First-principles data

Compound	Case	Theory	Remark	Result
interstitial carbon near the 4H-SiC(1-100)/SiO$_{2}$ interface	0.9 Å into the 4H-SiC from interface 1, bonded to 3 C at charge +2, bonded to 3 C + 1 Si at charge -4	DFT-HSE06	one site in one model; includes a wider rearrangement of the stack; the defect moves or rebonds away from this site; not converged with the cell's size; an unsure charge correction; this method missed its lab check	effective correlation energy U_eff at charge state -1 -1.45 eV; effective correlation energy U_eff at charge state -2 1.24 eV; effective correlation energy U_eff at charge state -3 0.43 eV
O_i in low-density a-InGaZnO$_{4}$ (ρ = 5.53 g/cm³)	site with a peroxo group for q = 0, binding Ga (1.87 Å) and Zn (1.95 Å) through one O, and two Zn (1.96, 2.19 Å) through the other	DFT-HSE06	a learned potential made the glass; not checked against measurements, and a related check on crystals missed; a single hole may be bound too weakly; one site in one model; includes a lasting rearrangement of the glass	effective electron–electron correlation energy U 0.24 eV
an interstitial O2 molecule in amorphous Ga-Zn oxide (Ga:Zn = 1:1)	at a site beside a void where it rests at charge 0 as a triplet O2 molecule, with O bonded to no metal, and O bonded to no metal	DFT-r2SCAN	a learned potential made the glass; not checked against measurements, and a related check on crystals missed; one site in one model	effective electron–electron correlation energy U 0.32 eV
N_O in amorphous In-Ga-Zn-O (In:Ga:Zn = 4:2:3)	on O site, pre-defect bond distances to Ga/In/In = 1.85/2.09/2.14 Å	DFT-r2SCAN	a learned potential made the glass; not checked against measurements, and a related check on crystals missed; a single hole may be bound too weakly; one site in one model; includes a lasting rearrangement of the glass	effective electron–electron correlation energy U 0.80 eV
interstitial O$_{2}$ in an amorphous In–Ga–Zn oxide with atomic ratio In:Ga:Zn = 4:1:1	void-adjacent site, q = 0 geometry: triplet O$_{2}$, d(O–Zn) = 2.33 Å, no metal bond on the second O	DFT-r2SCAN	a learned potential made the glass; not checked against measurements, and a related check on crystals missed; one site in one model	effective electron–electron correlation energy U -0.13 eV
N_O in amorphous In-Ga-Zn-O (In:Ga:Zn = 3:1:1)	on O site, pre-defect bond distances to Ga/In/In = 1.83/2.07/2.20 Å	DFT-r2SCAN	a learned potential made the glass; not checked against measurements, and a related check on crystals missed; a single hole may be bound too weakly; one site in one model; in a larger cell the conduction band may take its electrons	effective electron–electron correlation energy U 0.60 eV
N vacancy near the interface, SiO$_{2}$ on Si$_{3}$N$_{4}$	3.6 Å deep in the a-Si$_{3}$N$_{4}$ layer measured from interface 2, bonded to 3 Si	TASK	one site in one model; the same calculation in HSE06 missed its lab check	effective correlation energy U_eff at charge state -1 0.87 eV
interstitial H near the interface of SiO2 on Si0.75Ge0.25(001) strained to Si	5.4 Å into the amorphous SiO2 from interface 1, bonded to 1 O at charge +1, bonded to 1 Si at charge -1	DFT-r2SCAN	one site in one model; its depth differs with its charge; the same calculation in HSE06 missed its lab check	effective correlation energy U_eff at charge state 0 -0.59 eV
N_O in amorphous In-Ga-Zn-O (In:Ga:Zn = 1:1:2)	O site, pre-defect nearest-neighbor distances 1.93 Å (Zn), 2.01 Å (Zn), 2.08 Å (In), 2.11 Å (Zn)	DFT-HSE06	a learned potential made the glass; not checked against measurements, and a related check on crystals missed; a single hole may be bound too weakly; one site in one model	effective electron–electron correlation energy U 0.14 eV
oxygen vacancy near the a-Al$_{2}$O$_{3}$/a-InGa$_{3}$Zn$_{2}$O$_{8}$ interface	4.9 Å deep in the a-InGa$_{3}$Zn$_{2}$O$_{8}$ layer measured from interface 1, bonded to 1 Ga, 1 In and 1 Zn	TASK	one site in one model; a lower structure may be missing; the same calculation in HSE06 missed its lab check	effective correlation energy U_eff at charge state +1 -0.12 eV
V_O near the orthorhombic Hf$_{0.5}$Zr$_{0.5}$O$_{2}$(100)/amorphous Al$_{2}$O$_{3}$ interface	0.0 Å deep in the a-Al$_{2}$O$_{3}$ layer measured from interface 1, bonded to 2 Al, 1 Hf and 1 Zr	HISS	one site in one model; the same calculation in HSE06 missed its lab check	effective correlation energy U_eff at charge state 0 0.76 eV; effective correlation energy U_eff at charge state -1 0.57 eV
N on O's site in amorphous In-Ga oxide (In:Ga = 3:1)	at an O site originally bonded to In at 2.06 Å, In at 2.07 Å, In at 2.10 Å	DD-PBE0	a learned potential made the glass; not checked against measurements, and a related check on crystals missed; a single hole may be bound too weakly; one site in one model	effective electron–electron correlation energy U 0.71 eV
N on O's site in amorphous In-Ga oxide (In:Ga = 1:1)	at an O site originally bonded to Ga at 1.82 Å, In at 2.03 Å, Ga at 2.11 Å	DFT-HSE06	a learned potential made the glass; not checked against measurements, and a related check on crystals missed; a single hole may be bound too weakly; one site in one model; includes a lasting rearrangement of the glass	effective electron–electron correlation energy U -0.49 eV
Si dangling bond (backed by two Si and one O) near the interface of SiO2 on Si(001) under 1.5% biaxial tension	depth in Si = 0.8 Å, relative to interface 2	HISS	one site in one model; the same calculation in HSE06 failed its lab check	effective correlation energy U_eff at charge state 0 1.07 eV
near-interface H interstitial in the m-HfO$_{2}$(001)/a-SiO$_{2}$ stack	site in a-SiO$_{2}$ at 0.9 Å from interface no. 1, bound to 1 O in the +1 state and to 1 Si in the -1 state	HISS	one site in one model; the H stays a proton, with its electrons on the stack's own atoms; the same calculation in HSE06 missed its lab check	effective correlation energy U_eff at charge state 0 -3.36 eV
near-interfacial V_O in model 2 of an amorphous SiO$_{2}$/InGaZnO$_{4}$ bilayer, both layers amorphous	4.4 Å deep in the a-SiO$_{2}$ layer measured from interface 1, bonded to 2 Si	DFT-HSE06	one site in one model; a nearby site is lower; a lower state of another sort isn't counted; not converged with the cell's size; this method missed its lab check	effective correlation energy U_eff at charge state +1 -0.97 eV